{"compound": "TiN", "space_group": "Fm-3m", "system": "in tension along [221], other stresses relaxed", "method": "PBEsol", "remark": "past the first instability in r2SCAN", "σ_true at 15% tensile strain [GPa]": 50.6, "σ_true at 17.5% tensile strain [GPa]": 54.6, "σ_true at 20% tensile strain [GPa]": 57.4, "σ_true at 22.5% tensile strain [GPa]": 59.6, "σ_true at 25% tensile strain [GPa]": 61.2, "σ_true at 27.5% tensile strain [GPa]": 62.3}
{"compound": "CoSi2", "space_group": "Fm-3m", "system": "fluorite-type structure, under a constant hydrostatic tension of 2 GPa, in tension along [111], other stresses relaxed, stress and strain counted from the hydrostatic state", "method": "r2SCAN", "remark": "the structure may change to another form before the highest stress", "σ_true at 22.5% tensile strain [GPa]": 31.2}
{"compound": "GaAs", "space_group": "F-43m", "system": "under a constant hydrostatic pressure of 4 GPa, in tension along [111], other stresses relaxed, stress and strain counted from the hydrostatic state", "method": "PBEsol", "σ_true at 15% tensile strain [GPa]": 16.5, "σ_true at 17.5% tensile strain [GPa]": 17.4, "σ_true at 20% tensile strain [GPa]": 17.6, "σ_true at 21.2% tensile strain [GPa]": 17.5, "σ_true at 22.5% tensile strain [GPa]": 17.0}
{"compound": "MoSi2", "space_group": "I4/mmm", "system": "C11b structure, in tension along [110], other stresses relaxed", "method": "PBEsol", "σ_true at 1% tensile strain [GPa]": 4.33, "σ_true at 2.5% tensile strain [GPa]": 10.3, "σ_true at 5% tensile strain [GPa]": 18.9, "σ_true at 7.5% tensile strain [GPa]": 25.8, "σ_true at 10% tensile strain [GPa]": 31.1}
{"compound": "AlN", "space_group": "P6_3mc", "system": "ordered C-for-Al substitution (1 per 8 Al sites), wurtzite structure, neutral Al7CN8 cell of symmetry P3m1, in tension along [0001], other stresses relaxed", "method": "r2SCAN", "remark": "run without spin, though a magnetic state lies lower at the highest stress", "σ_true at 1% tensile strain [GPa]": 3.11, "σ_true at 2.5% tensile strain [GPa]": 7.98, "σ_true at 5% tensile strain [GPa]": 16.2, "σ_true at 6.2% tensile strain [GPa]": 20.0, "σ_true at 7.5% tensile strain [GPa]": 23.5, "σ_true at 8.1% tensile strain [GPa]": 24.9}
{"compound": "InP", "space_group": "F-43m", "system": "in tension along [210], other stresses relaxed", "method": "r2SCAN", "σ_true at 27.5% tensile strain [GPa]": 12.0}
{"compound": "WSi2", "space_group": "I4/mmm", "system": "C11b structure, in uniaxial strain normal to (110), lateral lattice held", "method": "r2SCAN", "remark": "past the first instability in r2SCAN", "σ_true at 12% tensile strain [GPa]": 36.4, "σ_true at 15% tensile strain [GPa]": 40.0, "σ_true at 18% tensile strain [GPa]": 42.1, "σ_true at 21% tensile strain [GPa]": 43.0, "σ_true at 24% tensile strain [GPa]": 42.9, "σ_true at 27% tensile strain [GPa]": 42.1}
{"compound": "Ta", "space_group": "Im-3m", "system": "under a constant hydrostatic pressure of 4 GPa, in tension along [100], other stresses relaxed, stress and strain counted from the hydrostatic state", "method": "r2SCAN", "σ_true at 1% tensile strain [GPa]": 1.46, "σ_true at 2.5% tensile strain [GPa]": 3.71, "σ_true at 5% tensile strain [GPa]": 7.22, "σ_true at 7.5% tensile strain [GPa]": 9.75, "σ_true at 10% tensile strain [GPa]": 12.0, "σ_true at 12.5% tensile strain [GPa]": 13.6}
{"compound": "SiC", "space_group": "P6_3mc", "system": "4H polytype, in tension along [0001], other stresses relaxed", "method": "RPBE", "σ_true at 15% tensile strain [GPa]": 43.0, "σ_true at 16.2% tensile strain [GPa]": 42.5, "σ_true at 17.5% tensile strain [GPa]": 41.2}
{"compound": "Al2O3", "space_group": "R-3c", "system": "corundum-type structure, in uniaxial strain normal to (11-20), lateral lattice held", "method": "RPBE", "remark": "past the first instability in r2SCAN", "σ_true at 15% tensile strain [GPa]": 33.6, "σ_true at 18% tensile strain [GPa]": 32.5}
{"compound": "Si", "space_group": "Fd-3m", "system": "ordered alloy with Ge on 1 of 32 Si sites, neutral Si31Ge cell of symmetry I-43m, in tension along [111], other stresses relaxed", "method": "r2SCAN", "σ_true at 15% tensile strain [GPa]": 20.4, "σ_true at 17.5% tensile strain [GPa]": 21.1, "σ_true at 20% tensile strain [GPa]": 21.1, "σ_true at 22.5% tensile strain [GPa]": 20.2}
{"compound": "LiTaO3", "space_group": "R3c", "system": "LiNbO3-type structure, in uniaxial strain normal to (10-10), lateral lattice held", "method": "RPBE", "σ_true at 6.4% tensile strain [GPa]": 6.77, "σ_true at 6.8% tensile strain [GPa]": 6.65, "σ_true at 7.5% tensile strain [GPa]": 6.52, "σ_true at 9% tensile strain [GPa]": 6.14}